Simulation summary

Compound & Case & Method & Remark & ¹¹⁵In NQCC (C_Q) [MHz] \\
\hline
low-density amorphous structure of InGaZnO$_{4}$ at 5.24 grams per cubic centimetre & In atom (bonded to 6 O at 2.12 to 2.36 Å), pristine, quenched model 2 & HSE06 on r2SCAN geometries & such values missed their lab check, which had only other elements; a learned potential made the glass & 105 \\